| formula | space group | system | experimental value | method | strong-absorption onset (α = 10 μm⁻¹) [eV] | reflectance R at λ = 589 nm [%] | real part of the complex refractive index at 589 nm | imaginary refractive index (589 nm) | real part of the complex refractive index at 193 nm | imaginary refractive index (193 nm) |
|---|---|---|---|---|---|---|---|---|---|---|
| AgGa2PSe2 | I-4m2 | - | - | DFT-PBEsol | 1.980 | 31.06 | 3.419 | 0.557 | 1.920 | 2.403 |
| ordered Mg$_{0.5}$Cd$_{0.5}$Se | No. 38 | biaxially strained by +1% in the (100) plane, cell otherwise fixed | - | DD-r2SCANH | 3.960 | 14.63 | 2.239 | 0.000 | 2.633 | 1.151 |
| Aurivillius-phase barium bismuth tantalate | No. 139 | - | - | DFT-PBEsol | 3.505 | 21.24 | 2.709 | 0.000 | 1.959 | 1.895 |
| thortveitite-type scandium pyrogermanate | No. 12 | P = 12 GPa | Sc2Ge2O7 (C2/m) at ambient pressure: refractive index = 1.847 | mBJ | 6.686 | 7.628 | 1.763 | 0.000 | 2.248 | 0.024 |